Computed values

When Ac₂O₂(CN₂) in P-3m1 is calculated with r2SCAN meta-GGA, the ion-clamped dielectric constant is 3.71.
When A-type Pr₂O₃ is calculated with r2SCAN meta-GGA, the ion-clamped dielectric constant is 4.42, the lowest optical phonon frequency ω_opt(Γ) is 106 cm-1, the highest Γ-point phonon frequency including LO–TO splitting is 581 cm-1 and the mean polar phonon frequency is 215 cm-1.
When NaMgVO4 in Cmcm is calculated with r2SCAN meta-GGA, the ion-clamped dielectric constant is 3.23, the lowest optical phonon frequency ω_opt(Γ) is 76 cm-1, the highest Γ-point phonon frequency including LO–TO splitting is 1008 cm-1, the lowest IR-active phonon frequency is 80 cm-1 and the static birefringence is 1.92.
We ran r2SCAN meta-GGA on KAuSe in Pmma and found that its ion-clamped dielectric constant is 4.67.
When Y₂Zr₃O₉ in P1 is calculated with HSE06 hybrid DFT, the ion-clamped dielectric constant is 4.21, the lowest optical phonon frequency ω_opt(Γ) is 78 cm-1, the highest Γ-point phonon frequency including LO–TO splitting is 812 cm-1 and the mean polar phonon frequency is 137 cm-1.
When Tl₃InBrCl₃ in R3m is calculated with r2SCAN meta-GGA, the ion-clamped dielectric constant is 5.60.
We ran r2SCAN meta-GGA on TlPbTeI in Cmc2₁ and found that its ion-clamped dielectric constant is 11.60.
We ran r2SCAN meta-GGA on Lu₆WO₁₂ in R-3 and found that its ion-clamped dielectric constant is 4.39, its lowest optical phonon frequency ω_opt(Γ) is 82 cm-1 and its highest Γ-point phonon frequency including LO–TO splitting is 806 cm-1.